| compound | functional | remark | result |
|---|---|---|---|
| monolayer phosphorene on Au(111) | r2SCAN+rVV10 with HSE06 band edges | this method failed a lab check: a barrier's change between two contacts, against spectra | electron barrier 0.592 eV; hole barrier 0.926 eV |
| Ce(001) in contact with CaF₂(110) | r2SCAN+rVV10 with HSE06 band edges | - | electron barrier 2.39 eV |
| tetragonal ZrAl₃(001) deposited on cubic LiH(100) | r2SCAN+rVV10 with HSE06 band edges | this method failed a lab check: a barrier's change between two metals on one substrate | electron barrier 1.94 eV; hole barrier 2.03 eV |
| W(110) [Im-3m] deposited on 4H SiC(10-10) | r2SCAN+rVV10 with HSE06 band edges | this method failed a lab check: a barrier's change between two metals on one substrate | electron barrier 1.59 eV; hole barrier 1.55 eV |
| cubic Ca(100) deposited on tetragonal Cu₂HgGeS₄(001) | r2SCAN+rVV10 with HSE06 band edges | this method failed a lab check: a barrier's change between two metals on one substrate | electron barrier 0.0186 eV; hole barrier 1.06 eV |
| monolayer MoSSe (S side down) on In(101) | r2SCAN+rVV10 with HSE06 band edges | this method failed a lab check: a barrier's change between two contacts, against spectra | electron barrier 0.166 eV; hole barrier 1.78 eV |
| Zn/CdSe(0001) Schottky contact | r2SCAN with HSE06 band edges | this method failed a lab check: a barrier's change between two contacts on one III–V crystal; this method failed a lab check: a barrier's change between two nitrides or other such compounds on Si or Ge | electron barrier -0.0927 eV; hole barrier 1.51 eV |
| orthorhombic Ru₅Si₃(110) deposited on cubic InSb(110) | r2SCAN+rVV10 with HSE06 band edges | this method failed a lab check: a barrier's change between two metals on one substrate | electron barrier -0.270 eV; hole barrier 0.358 eV |